Computed values

1. LaSc2Fe9 (R-3m): r2SCAN meta-GGA field gradient Vzz (La) -10.4 ×10²¹ V/m², field gradient's asymmetry (La) 0.00, quadrupole coupling size (La) 51.8 MHz, highest NQR line (La) 11.1 MHz, field gradient Vzz (Sc) 0.43 ×10²¹ V/m², field gradient's asymmetry (Sc) 0.00
2. Tl2PbGeS4 (P21/c): r²SCAN+rVV10 field gradient Vzz (Pb) -7.54 ×10²¹ V/m², field gradient's asymmetry (Pb) 0.42, field gradient Vzz (Ge) 3.55 ×10²¹ V/m², field gradient's asymmetry (Ge) 0.98, quadrupole coupling size (Ge) 16.8 MHz, highest NQR line (Ge) 2.57 MHz
3. NaTlMg2F6 (P4/mmm): r2SCAN meta-GGA field gradient Vzz (Mg) -0.043 ×10²¹ V/m², field gradient's asymmetry (Mg) 0.00, quadrupole coupling size (Mg) 0.205 MHz, highest NQR line (Mg) 0.061 MHz
4. V2MoFe (P4/mmm): r2SCAN meta-GGA field gradient Vzz (V) 0.79 ×10²¹ V/m², field gradient's asymmetry (V) 0.00, quadrupole coupling size (V) 0.989 MHz, highest NQR line (V) 0.212 MHz, field gradient Vzz (Mo) 4.53 ×10²¹ V/m², field gradient's asymmetry (Mo) 0.00
5. Li4CeCu3F12 (Im-3): r²SCAN+U field gradient Vzz (Li) 0.05 ×10²¹ V/m², field gradient's asymmetry (Li) 0.00, quadrupole coupling size (Li) 0.051 MHz, highest NQR line (Li) 0.025 MHz, field gradient Vzz (Ce) 0.00 ×10²¹ V/m², field gradient Vzz (Cu) -6.52 ×10²¹ V/m²
6. Pt3CuZn6 (P21/m): r2SCAN meta-GGA field gradient Vzz (Cu) -2.40 ×10²¹ V/m², field gradient's asymmetry (Cu) 0.18, quadrupole coupling size (Cu) 12.8 MHz, highest NQR line (Cu) 6.42 MHz
7. Pd2Ag5Al (Pbam): r2SCAN meta-GGA field gradient Vzz (Pd) 4.75 ×10²¹ V/m², field gradient's asymmetry (Pd) 0.59, quadrupole coupling size (Pd) 75.8 MHz, highest NQR line (Pd) 21.4 MHz, field gradient Vzz (Al) 2.66 ×10²¹ V/m², field gradient's asymmetry (Al) 0.51
8. Ni2FeGe (P4/mmm): r2SCAN meta-GGA field gradient Vzz (Ni) -3.36 ×10²¹ V/m², field gradient's asymmetry (Ni) 0.21, quadrupole coupling size (Ni) 13.2 MHz, highest NQR line (Ni) 6.63 MHz, field gradient Vzz (Fe) 1.39 ×10²¹ V/m², field gradient's asymmetry (Fe) 0.00
9. C33H33Fe3MoO3P3 (R3): r²SCAN+rVV10 field gradient Vzz (P) -8.96 ×10²¹ V/m², field gradient's asymmetry (P) 0.07, field gradient Vzz (O) -0.42 ×10²¹ V/m², field gradient's asymmetry (O) 0.20, quadrupole coupling size (O) 0.258 MHz, highest NQR line (O) 0.077 MHz
10. TaV2S6 (P-1): r²SCAN+rVV10 field gradient Vzz (Ta) -9.71 ×10²¹ V/m², field gradient's asymmetry (Ta) 0.16, quadrupole coupling size (Ta) 744 MHz, highest NQR line (Ta) 159 MHz
11. SrIn2As2O7 (R32): r2SCAN meta-GGA field gradient Vzz (Sr) -3.36 ×10²¹ V/m², field gradient's asymmetry (Sr) 0.00, quadrupole coupling size (Sr) 24.8 MHz, highest NQR line (Sr) 4.13 MHz, field gradient Vzz (In) -8.54 ×10²¹ V/m², field gradient's asymmetry (In) 0.00
12. Si7C (P-43m): r2SCAN meta-GGA field gradient Vzz (C) 0.00 ×10²¹ V/m²
13. CsNiHfS3 (Cmcm): r2SCAN meta-GGA field gradient Vzz (Cs) 10.2 ×10²¹ V/m², field gradient's asymmetry (Cs) 0.65, quadrupole coupling size (Cs) 0.843 MHz, highest NQR line (Cs) 0.172 MHz, field gradient Vzz (Ni) -12.5 ×10²¹ V/m², field gradient's asymmetry (Ni) 0.15
14. NbCoP2 (Pnma): r2SCAN meta-GGA field gradient Vzz (Nb) -2.62 ×10²¹ V/m², field gradient's asymmetry (Nb) 0.84, quadrupole coupling size (Nb) 20.3 MHz, highest NQR line (Nb) 3.18 MHz, field gradient Vzz (Co) -1.42 ×10²¹ V/m², field gradient's asymmetry (Co) 0.16
15. Y(SeO4)F (C2/m): r2SCAN meta-GGA field gradient Vzz (Y) -5.04 ×10²¹ V/m², field gradient's asymmetry (Y) 0.16, field gradient Vzz (Se) -4.11 ×10²¹ V/m², field gradient's asymmetry (Se) 0.75, field gradient Vzz (F) 3.23 ×10²¹ V/m², field gradient's asymmetry (F) 0.33
16. TlMnGeCl6 (P312): r²SCAN+U+rVV10 field gradient Vzz (Tl) -4.98 ×10²¹ V/m², field gradient's asymmetry (Tl) 0.00, field gradient Vzz (Mn) 0.47 ×10²¹ V/m², field gradient's asymmetry (Mn) 0.00, quadrupole coupling size (Mn) 3.75 MHz, highest NQR line (Mn) 1.12 MHz
17. Zr3Ni2PtAl3 (P-62m): r2SCAN meta-GGA field gradient Vzz (Zr) -3.58 ×10²¹ V/m², field gradient's asymmetry (Zr) 0.95, quadrupole coupling size (Zr) 15.2 MHz, highest NQR line (Zr) 4.07 MHz, field gradient Vzz (Ni) 2.38 ×10²¹ V/m², field gradient's asymmetry (Ni) 0.00
18. BaPtS3 (P63/mmc): r2SCAN meta-GGA field gradient Vzz (Ba) 14.6 ×10²¹ V/m², field gradient's asymmetry (Ba) 0.00, quadrupole coupling size (Ba) 83.1 MHz, highest NQR line (Ba) 41.5 MHz, field gradient Vzz (S) -16.8 ×10²¹ V/m², field gradient's asymmetry (S) 0.04
19. Y2MnIr3Ge4 (P-4m2): r2SCAN meta-GGA field gradient Vzz (Y) 3.52 ×10²¹ V/m², field gradient's asymmetry (Y) 0.08, field gradient Vzz (Mn) 1.18 ×10²¹ V/m², field gradient's asymmetry (Mn) 0.54, quadrupole coupling size (Mn) 9.42 MHz, highest NQR line (Mn) 2.69 MHz
20. Ag2SnTeSe2 (Cmc21): r²SCAN+rVV10 field gradient Vzz (Ag) 5.34 ×10²¹ V/m², field gradient's asymmetry (Ag) 0.24, field gradient Vzz (Sn) -9.89 ×10²¹ V/m², field gradient's asymmetry (Sn) 0.79, field gradient Vzz (Te) -44.1 ×10²¹ V/m², field gradient's asymmetry (Te) 0.50
21. AgBiS2 (R-3m): r²SCAN+rVV10 field gradient Vzz (S) 3.11 ×10²¹ V/m², field gradient's asymmetry (S) 0.00, quadrupole coupling size (S) 5.22 MHz, highest NQR line (S) 2.61 MHz
22. Y4MgCu (F-43m): r2SCAN meta-GGA field gradient Vzz (Mg) -0.01 ×10²¹ V/m², field gradient Vzz (Cu) 8.15 ×10²¹ V/m², field gradient's asymmetry (Cu) 0.00, quadrupole coupling size (Cu) 43.4 MHz, highest NQR line (Cu) 21.7 MHz
23. Ta4Ir5In (Pmmm): r2SCAN meta-GGA field gradient Vzz (In) 6.02 ×10²¹ V/m², field gradient's asymmetry (In) 0.70, quadrupole coupling size (In) 112 MHz, highest NQR line (In) 18.0 MHz
24. YFeB14 (Imma): r2SCAN meta-GGA field gradient Vzz (Y) 7.51 ×10²¹ V/m², field gradient's asymmetry (Y) 0.74, field gradient Vzz (Fe) 2.35 ×10²¹ V/m², field gradient's asymmetry (Fe) 0.11